DFT results

With transition-state theory on r2SCAN+rVV10, we obtain for the reaction C6H15OSi* + H2O → C6H16OSi + OH* at a full inhibitor layer of butyl(dimethylamino)dimethylsilane (bound by SiMe2(nBu)(NMe2) + H* → SiC6H15* + C2H7N; 2.5 per nm²) on amorphous HfO2 surface with an OH density of 6.7 nm⁻² (1.19 nm² surface unit cell, gas-phase pressure of 10 Pa) (remark: this method missed its lab check on layers' densities and losses; crowded by its periodic images; one patch of a glass that a learned potential made; other bonds change too) a log10 of the reverse rate constant in s⁻¹ at 250 °C of 11.9. Calculations on the reaction WF6 → WF5* + F* at a full inhibitor layer of bis(dimethylamino)dimethylsilane (bound by SiMe2(NMe2)2 + H* → SiC4H12N* + C2H7N; 1.8 per nm²) on amorphous Al2O3 with 7.2 OH per nm² (1.11 nm² cell, gas at 10 Pa) with transition-state theory on rev-vdW-DF2//r2SCAN+rVV10 (remark: not checked against measurements; a product has no bond to the surface, and might desorb; a surface atom is drawn up, over an unknown barrier; from a constrained structure, not a true saddle; one patch of a glass that a learned potential made; other bonds change too; the slab has a lower form; the top may be a constrained point on the way into the layer; with estimated vibrations) yield a log10 of the reverse rate constant in s⁻¹ at 400 °C of -2.2. Calculations on the reaction Ru(tmm)(CO)3 → C7H5O3Ru* + H* (by C-H scission; Ru(tmm)(CO)3 = tricarbonyl(trimethylenemethane)ruthenium) at a full inhibitor layer of benzenethiol (bound by PhSH → C6H5S* + ½ H2; 1.9 per nm²) on bare Ru(0001) (1.57 nm² cell, gas at 10 Pa) with transition-state theory on rev-vdW-DF2//r2SCAN+rVV10 (remark: not checked against measurements; assumes that the H is carried off; the inhibitors move aside, over an unknown barrier; the top may be a constrained point on the way into the layer; with estimated vibrations) yield a lg(r_net / s⁻¹) per site, competing pathways excluded, T = 150 °C of -8.8, a lg(r_net / s⁻¹) per site, competing pathways excluded, T = 250 °C of -7.4 and a lg(r_net / s⁻¹) per site, competing pathways excluded, T = 350 °C of -6.3. With transition-state theory on ωB97M-V//r2SCAN+rVV10, we obtain for the reaction O-H* + MoO2Cl2 → O-MoO2Cl* + HCl at a full inhibitor layer of (dimethylamino)trimethylsilane (bound by SiMe3(NMe2) + H* → SiC3H9* + C2H7N; 3.0 per nm²) on m-ZrO2(-111) hydroxylated with 4.5 bridging OH nm⁻² (1.33 nm² surface unit cell, gas-phase pressure of 10 Pa) (remark: not checked against measurements; from a constrained structure, not a true saddle; the top may be a constrained point on the way into the layer; with estimated vibrations) a lg(r_net / s⁻¹) per site, competing pathways excluded, T = 250 °C of -10.5, a lg(r_net / s⁻¹) per site, competing pathways excluded, T = 400 °C of -8.5 and a lg(r_net / s⁻¹) per site, competing pathways excluded, T = 550 °C of -7.2. With r2SCAN+rVV10, we obtain for the reaction Si-H* + Hf(OiPr)4 → Si-Hf(OiPr)3* + iPrOH (Hf(OiPr)4 = tetraisopropoxohafnium) on 2×1-reconstructed Si(100) with both atoms of each dimer terminated by one H apiece (slab cell with a surface area of 2.36 nm²) a dTS(H–O) of the bond formed in the reaction of 1.12 Å, a dTS(Hf–Si) of the bond formed in the reaction of 3.66 Å, a dTS(Si–H) of the bond cleaved in the reaction of 1.94 Å and a minimum possible magnitude of the transition state's imaginary frequency of 136 cm-1. With transition-state theory on r2SCAN+rVV10, we obtain for the reaction Ru(tmm)(CO)3 → C7H5O3Ru* + H* (by C-H scission; Ru(tmm)(CO)3 = tricarbonyl(trimethylenemethane)ruthenium) at a full inhibitor layer of aniline (bound by aniline → aniline*; 1.3 per nm²), less one molecule per cell, on bare (111) face of iridium (1.59 nm² surface unit cell, gas-phase pressure of 10 Pa) (remark: not checked against measurements; assumes that the H is carried off; with estimated vibrations) a lg(r_net / s⁻¹) per site, competing pathways excluded, T = 150 °C of 4.2, a lg(r_net / s⁻¹) per site, competing pathways excluded, T = 250 °C of 4.2 and a lg(r_net / s⁻¹) per site, competing pathways excluded, T = 350 °C of 4.1. With transition-state theory on HSE06-D3(BJ)//r2SCAN+rVV10, we obtain for the reaction Ru(EtCp)* + H2 → RuH* + EtCpH on AlN(0001), with NH2 on three in four of the top Al atoms and NH3 on the rest, carrying the product of N-H* + Ru(EtCp)(dmpd) → N-Ru(EtCp)* + Hdmpd (1.00 nm² surface unit cell, gas-phase pressure of 10 Pa) (remark: not checked against measurements; a lower path may exist; a structure isn't fully relaxed; the polar slab has an unscreened field; the precursor's own reaction is doubtful; the product can fall back, so it assumes a further step that takes 1 s; the saddle covers only part of the step; the saddle may be that of another motion) a lg(r_net / s⁻¹) per site, competing pathways excluded, T = 150 °C of -22.5, a lg(r_net / s⁻¹) per site, competing pathways excluded, T = 250 °C of -19.6, a lg(r_net / s⁻¹) per site, competing pathways excluded, T = 350 °C of -15.3 and a lg(r_net / s⁻¹) per site, competing pathways excluded, T = 450 °C of -12.2. With r2SCAN+rVV10, we obtain for tricarbonyl(trimethylenemethane)ruthenium adsorbed on a full inhibitor layer of thiophene (bound by thiophene → C4H3S* + ½ H2; 4.7 per nm²), less one molecule per cell, on bare (111) face of copper (slab cell with a surface area of 1.48 nm²) (remark: the inhibitors move aside, over an unknown barrier) a smallest separation between an H atom of the molecule and an C atom of an inhibitor of 2.44 Å, an elevation of the precursor's Ru above the highest non-hydrogen atom of the undisturbed layer of 1.9 Å and a net charge of the adsorbed molecule by Bader charge analysis of -0.04 e.